DFT results

IrCu₂O₅ [C2/c, no. 15], N incorporated on the O sublattice (2-fold site), 1 in 30
functional: SevenNet-0 (machine-learned potential)
substitution energy: 3.01 eV

Mg₂Pd₅Ag₂Au₃ [C2/m, no. 12]
functional: r²SCAN
volume: 16.1 Å³ per atom

Au₆AgIn₃ [P2₁/m, no. 11]
functional: r²SCAN
formation energy: -0.17 eV per atom

Ba3HfTi2O9 [P-3m1], V substituting for Ti, 1 in 4
functional: HSE06
remark: doubtful: the cell's symmetry or starting geometry may have kept it from a lower structure
theoretical widest gap near the Fermi level: 2.219 eV
theoretical gap between filled and empty levels: 2.219 eV

B₄P₂AsSb(112̄0) surface [R3m, no. 160], 8.4 Å film
functional: LDA
remark: doubtful: it includes the strain energy of another functional's geometry
surface energy: 1.60 J/m²

NbMoO₄ [I4̄m2, no. 119], neutral Nb antisite on the Mo site, 30-atom cell
functional: rev-vdW-DF2+U
density of states within about 0.4 eV of the Fermi level: 0.176 states/eV per atom

akimotoite (magnesium metasilicate) [R3̄, no. 148], Ca incorporated on the Mg sublattice, 1 in 8
functional: r2SCAN+D3(BJ)-ATM
substitution energy: 0.36 eV

Mg₃La₄Y(1 1 0) surface [P4/mmm, no. 123], 13.6 Å film
functional: r²SCAN
work function: 3.01 eV

Mg₇Sc [I4/mmm, no. 139], neutral Sc antisite on the Mg site (next to 10 Mg and 2 Sc), 72-atom cell, Mg-rich
functional: HSE06
remark: doubtful: it includes the strain energy of another functional's geometry
formation energy: 0.36 eV

Ti₃Sn₅O₁₆ [C2, no. 5]
functional: SevenNet-0 (machine-learned potential)
transverse speed of sound in a polycrystal: 3.464 km/s
elastic Debye temperature: 508.4 K

Ba₂AuN₂(0 1 0) surface [C2/c, no. 15], 6.4 Å film
functional: HSE06
remark: doubtful: it includes the strain energy of another functional's geometry
surface energy: 0.40 J/m²

HfVPd3Te10 [P1], neutral Te vacancy (site 5 of 10), 30-atom cell
functional: r²SCAN
density of states within about 0.4 eV of the Fermi level: 0.467 states/eV per atom
spin polarisation near the Fermi level: 13.23 %
net spin moment of the cell: 2.065 μB
largest spin moment on one atom: 1.535 μB

CrSb₃S₈ [R3̄m, no. 166], neutral vacancy on the S sublattice (next to 3 Sb), 24-atom cell
functional: PBEsol+DMFT
largest lasting moment of a d shell in the paramagnet: 2.496 μB
largest instantaneous moment of a d shell: 2.933 μB

Ca₄Mg₃ [R3̄, no. 148]
functional: PET-MAD-S 1.6 (machine-learned potential)
shear modulus (Hill average): 11.07 GPa
Young's modulus (Hill average): 28.60 GPa
elastic constant C11: 45.49 GPa
elastic constant C12: 13.82 GPa
elastic constant C13: 8.91 GPa
elastic constant C33: 51.21 GPa

In₂PSb(1 0 0) surface [C2, no. 5], 10.9 Å film
functional: PBEsol
electron affinity: 4.12 eV

RhO2 [Pa-3], (110) surface, 6.8 Å film
functional: PBEsol
work function: 5.57 eV

rhombohedral trinickel diselenide(0001) surface [R32, no. 155], 19.0 Å film
functional: HSE06
remark: doubtful: it includes the strain energy of another functional's geometry
surface energy: 1.29 J/m²

NbRh₇ [Fm3̄m, no. 225], neutral vacancy on the Nb sublattice, 32-atom cell, Nb-rich
functional: PBEsol
formation energy: 3.01 eV

GeSiN₂O [Pc, no. 7], Cl incorporated on the O sublattice (next to 1 Ge and 1 Si), 1 in 8
functional: vdW-DF-cx
remark: doubtful: it includes the strain energy of another functional's geometry
substitution energy: 3.81 eV

Sr₂PtNSb [P4/mmm, no. 123], neutral vacancy on the N sublattice, 30-atom cell
functional: r²SCAN
mean outward shift of the defect site's first shell of neighbours: -0.342 Å
largest shift of a host atom: 0.342 Å

Ba₃Si₆N₂O₁₂ [P3̄, no. 147]
functional: PBE0
theoretical widest gap near the Fermi level: 7.090 eV
theoretical gap between filled and empty levels: 7.090 eV
experiment: optical gap = 5.25 eV (powder, Tauc plot with exponent 1/2, diffuse reflectance)

K₅PdO₂Br [P4/mmm, no. 123], neutral interstitial K, 36-atom cell, from the pure elements
functional: r²SCAN
formation energy: 0.91 eV

Zr₂GaC [R3̄m, no. 166]
functional: WC
remark: doubtful: it includes the strain energy of another functional's geometry
formation energy: -0.80 eV per atom

Co₄CuSe₈(0 0 1) surface [F4̄3m, no. 216], 4.9 Å film
functional: vdW-DF3-opt2
work function: 5.11 eV

YSc₂Al₃N₆ [P3̄m1, no. 164]
functional: r2SCAN+rVV10
theoretical widest gap near the Fermi level: 0.371 eV
theoretical gap between filled and empty levels: 0.371 eV

Na₂AgTlF₆ [R3, no. 146]
functional: GW (G0W0 from r2SCAN)
theoretical widest gap near the Fermi level: 4.208 eV
theoretical gap between filled and empty levels: 4.208 eV

Hf5MoRu4 [P4/mmm], (101) surface, 6.3 Å film
functional: HSE06
work function: 3.66 eV

TaMo7N8 [Cm], neutral Mo vacancy (site 3 of 5), 32-atom cell
functional: PBEsol
mean outward shift of the defect site's first shell of neighbours: 0.001 Å
largest shift of a host atom: 0.132 Å

La₂NiZnO₆ [C2/m, no. 12], neutral vacancy on the Ni sublattice, 40-atom cell
functional: r²SCAN
mean outward shift of the defect site's first shell of neighbours: 0.141 Å
largest shift of a host atom: 0.211 Å

Hf₂TaS₃Te₃, Bi incorporated on the Te sublattice (site 2 of 3) in a sheet, 1 in 9
functional: r²SCAN
remark: doubtful
work function: 4.60 eV

Cs₃KAg₂Sb₂ [Pm, no. 6]
functional: mBJ
theoretical widest gap near the Fermi level: 1.736 eV
theoretical gap between filled and empty levels: 1.736 eV

Ti₂VSi₃(0 1 0) surface [Amm2, no. 38], 5.6 Å film
functional: r²SCAN
mean distance to the nearest neighbour: 2.498 Å
distance between the film's outermost nuclei: 3.789 Å
shortest distance between two atoms: 2.407 Å